Simulation summary

formula, system, functional, result
second transition state in the aqueous cleavage of the Ge-Ge bond of Ge(GeH3)(OH)2-GeH3 (a cluster model of germanium) by F⁻, "3 further explicit waters, etchant at 1 mol/L, direct path with no adduct; at this point: H transfer", ωB97M-V/SMD//B3LYP-D4, intrinsic atomic orbital charge on the central Ge 1.36 e; intrinsic atomic orbital charge on the leaving Ge -0.09 e
second intermediate in the aqueous cleavage of the Ge-Ge bond of GeH(OH)2-GeH3 (a cluster model of germanium) by HF2⁻, "3 further explicit waters, etchant at 1 mol/L, associative path; at this point: with the bond broken and a new group on the center", ωB97M-V/SMD//B3LYP-D4, intrinsic atomic orbital charge on the central Ge 1.56 e; intrinsic atomic orbital charge on the leaving Ge -0.37 e; Ge-F Wiberg bond order (new bond) 0.62
third transition state in the aqueous oxidation of the Ge-Si bond of Ge(SiH3)(OH)2-SiH3 (a cluster model of SiGe) by HO2⁻, "1 further explicit water, etchant at 1 mol/L, multistep oxidation; at this point: Ge-O forms and O-O breaks", ωB97M-V/SMD//B3LYP-D4, intrinsic atomic orbital charge on the central Ge 0.40 e; intrinsic atomic orbital charge on the leaving Si 1.02 e; Ge-O Wiberg bond order (forming bond) 0.12
"third TS of the aqueous Ge(OH)3-SiH3 + HF reaction (Ge-Si bond-breaking pathway, cluster model of SiGe)", "3 further explicit waters, etchant at 1 mol/L, associative path; at this point: 2 H transfers", ωB97M-V/SMD//B3LYP-D4, intrinsic atomic orbital charge on the central Ge 1.86 e; intrinsic atomic orbital charge on the leaving Si -0.09 e
fourth intermediate in the aqueous cleavage of the Ge-Si bond of Ge(SiH3)F2-SiH3 (a cluster model of SiGe) by HF2⁻, "3 further explicit waters, etchant at 1 mol/L, associative path; at this point: with the bond broken and a new group on the center", ωB97M-V/SMD//B3LYP-D4, intrinsic atomic orbital charge on the central Ge 1.47 e; intrinsic atomic orbital charge on the leaving Si -0.27 e
third intermediate in the aqueous cleavage of the Ge-Sn bond of Ge(OH)3-SnH3 (a cluster model of GeSn) by HF2⁻, "3 further explicit waters, etchant at 1 mol/L, associative path; at this point: with the bond broken and a new group on the center", ωB97M-V/SMD//B3LYP-D4, intrinsic atomic orbital charge on the central Ge 1.80 e; intrinsic atomic orbital charge on the leaving Sn -0.18 e
intermediate in the aqueous cleavage of the Ge-H bond of Ge(GeH3)2(OH)-H (a cluster model of germanium) by F⁻, "3 further explicit waters, etchant at 1 mol/L, direct path with no adduct; at this point: with the bond broken and a new group on the center", ωB97M-V/SMD//B3LYP-D4, intrinsic atomic orbital charge on the central Ge 0.94 e; intrinsic atomic orbital charge on the leaving H -0.54 e; Ge-F Wiberg bond order (new bond) 0.55
fifth transition state in the aqueous oxidation of the Ge-Si bond of Ge(OH)2F-SiH3 (a cluster model of SiGe) by HO2⁻, "3 further explicit waters, etchant at 1 mol/L, multistep oxidation; at this point: Si-O breaks and H transfer", ωB97M-V/SMD//B3LYP-D4, intrinsic atomic orbital charge on the central Ge 0.86 e; intrinsic atomic orbital charge on the leaving Si 1.03 e
second transition state in the aqueous cleavage of the Ge-Ge bond of Ge(SiH3)2(OH)-GeH3 (a cluster model of SiGe) by HF2⁻, "3 further explicit waters, etchant at 1 mol/L, direct path with no adduct; at this point: Ge-F forms and 2 H transfers", ωB97M-V/SMD//B3LYP-D4, intrinsic atomic orbital charge on the central Ge 0.90 e; intrinsic atomic orbital charge on the leaving Ge -0.38 e; Ge-F Wiberg bond order (forming bond) 0.16
fifth transition state in the aqueous cleavage of the Ge-Si bond of Ge(SiH3)F2-SiH3 (a cluster model of SiGe) by HF2⁻, "3 further explicit waters, etchant at 1 mol/L, associative path; at this point: 2 H transfers", ωB97M-V/SMD//B3LYP-D4, intrinsic atomic orbital charge on the central Ge 1.47 e; intrinsic atomic orbital charge on the leaving Si -0.24 e
second intermediate in the aqueous cleavage of the Ge-Ge bond of Ge(GeH3)(OH)2-GeH3 (a cluster model of germanium) by H2F3⁻, "3 further explicit waters, etchant at 1 mol/L, associative path; at this point: with the bond broken and a new group on the center", ωB97M-V/SMD//B3LYP-D4, intrinsic atomic orbital charge on the central Ge 1.38 e; intrinsic atomic orbital charge on the leaving Ge -0.38 e; Ge-F Wiberg bond order (new bond) 0.61
the intermediate in the aqueous cleavage of the Ge-Ge bond of Ge(GeH3)(OH)2-GeH3 (a cluster model of germanium) by HF2⁻ with NH4⁺, "3 further explicit waters, etchant at 1 mol/L, its parts already together, direct path with no adduct; at this point: with the bond broken and a new group on the center", ωB97M-V/SMD//B3LYP-D4, intrinsic atomic orbital charge on the central Ge 1.39 e; intrinsic atomic orbital charge on the leaving Ge -0.34 e; Ge-F Wiberg bond order (new bond) 0.61
fourth transition state in the aqueous cleavage of the Ge-Si bond of Ge(SiH3)F2-SiH3 (a cluster model of SiGe) by F⁻, "3 further explicit waters, etchant at 1 mol/L, associative path; at this point: H transfer", ωB97M-V/SMD//B3LYP-D4, intrinsic atomic orbital charge on the central Ge 1.44 e; intrinsic atomic orbital charge on the leaving Si -0.14 e
second intermediate in the aqueous oxidation of the Ge-Si bond of Ge(SiH3)(OH)2-SiH3 (a cluster model of SiGe) by HO2⁻, "1 further explicit water, etchant at 1 mol/L, multistep oxidation; at this point: with the bond broken and nothing in its place", ωB97M-V/SMD//B3LYP-D4, intrinsic atomic orbital charge on the central Ge 0.36 e; intrinsic atomic orbital charge on the leaving Si 1.02 e